Computed values

According to DD-r2SCANH with spin-orbit coupling, LiPbP3O9 in #2 has a theoretical band gap of 7.41 eV.